DFT results

Compound	Case	Functional	Remark	Zero-point vibrational energy contribution to the heat of reaction [kJ mol⁻¹]
gas-phase reaction HfCp2Cl2 + cyclo[NHSiH2NHSiH2] → Hf(NHSiH2NHSiH2(cyclo[CHCHCHCHCH]))CpCl2	second reactant: a molecular model of a silazane ring of two Si; surface modeled: silicon nitride	ωB97X-D3(BJ)	the new group bends back onto the metal, which a surface may not allow; a structure keeps a stray imaginary mode	4.3